Simulation summary

bare Rh(111) following iodine adsorption, 1.3 × 10¹⁴ cm⁻² I added, surface unit cell of 0.75 nm² by r2SCAN+rVV10 (remark: its electronic state is in doubt; r2SCAN+rVV10's magnetism here may be an artefact; this method missed its lab check on level shifts) => work function 4.85 eV, change in work function from the unmodified surface -0.39 eV
initially bare Pd(111), after adsorbing 3.8 Br per nm², 0.79 nm² cell by RPBE//r2SCAN+rVV10 (remark: its electronic state is in doubt; r2SCAN+rVV10 missed its lab check on level shifts; r2SCAN+rVV10's magnetism here may be an artefact) => work function 5.01 eV, change in work function from the unmodified surface -0.01 eV
Al3Zr [I4/mmm], free-standing 0.44 nm thick (101) film, D023 structure, 9 atomic layers, both faces Al-terminated and cut 0.49 Å above the next Al layer by r2SCAN (remark: this method missed its lab check on elements' work functions; the relaxation wasn't fully converged; magnetic here, unlike the bulk, perhaps spuriously) => work function 4.38 eV
rearranged bare C54-TiSi<sub>2</sub>(001) carrying 5.1 adsorbed N per nm², surface unit cell of 1.57 nm² by rev-vdW-DF2//r2SCAN+rVV10 (remark: a rebuilt layer, which a real surface needn't reach) => work function 4.63 eV, change in work function from the unmodified surface 0.04 eV
Al3Hf [I4/mmm], free-standing 1.41 nm thick (112) film, D022 structure, 6 atomic layers by RPBE on rescaled r2SCAN geometries (remark: this method missed its lab check on elements' work functions) => work function 3.85 eV
tetragonal W<sub>2</sub>N [I4<sub>1</sub>/amd], freestanding 0.8-nm-diameter nanowire oriented along the [100] direction, wire stoichiometry W<sub>12</sub>N<sub>6</sub>, 18 atoms in the 1D unit cell by PBEsol on rescaled r2SCAN geometries (remark: this method missed its lab check on elements' work functions; partly reconstructed from the ideal cut) => work function 4.21 eV
bare Al(100) following nitrogen adsorption, 12.6 × 10¹⁴ cm⁻² N added, surface unit cell of 1.27 nm² by r2SCAN+rVV10 (remark: a rebuilt layer, which a real surface needn't reach; this method missed its lab check on level shifts) => work function 3.60 eV, change in work function from the unmodified surface -0.82 eV
P-covered NiAl(100) surface with Al termination (atomic P adlayer), 1.0 nm² surface supercell by rev-vdW-DF2 (remark: at best metastable in rev-vdW-DF2) => work function (16.1 per nm²) 4.79 eV, mean Bader charge per adsorbate (16.1 per nm²) -0.42 e